{"compound": "O4PdRu", "space_group": "Cmmm", "method": "SevenNet-0 (machine-learned potential)", "incompressibility [GPa]": 208}
{"compound": "Ta3Al", "space_group": "Cmcm", "system": "(001) surface, 4.7 Å film", "method": "r2SCAN+SOC", "surface energy [J/m^2]": 2.43}